Calculated properties

Formula	Case	Theory	Remark	Vacuum level shift relative to the unmodified surface, referenced to the electrostatic potential deep in the slab [eV]
F-substituted, OH-terminated amorphous SiO2 (rearranged, 4.1 OH nm⁻² replaced)	1.45 nm² slab cell	rev-vdW-DF2//r2SCAN+rVV10	a rebuilt layer, which a real surface needn't reach; one patch of a glass that a learned potential made	0.92
originally adsorbate-free Si(100) with buckled dimer rows in p(2×2) order, with 6.8 H nm⁻² added by adsorption	1.18 nm² slab cell	rev-vdW-DF2//r2SCAN+rVV10	r2SCAN+rVV10 missed its lab check on level shifts	-0.32
rearranged model of NH2- and NH-bearing amorphous Si3N4 with Br replacing NH2 at an areal density of 3.4 nm⁻²	1.16 nm² slab cell	rev-vdW-DF2//r2SCAN+rVV10	a rebuilt layer, which a real surface needn't reach; one patch of a glass that a learned potential made	1.12
m-HfO2(-111), clean before modification, with 3.1 O nm⁻² converted to 2 F each	1.31 nm² slab cell	RPBE//r2SCAN+rVV10	-	0.55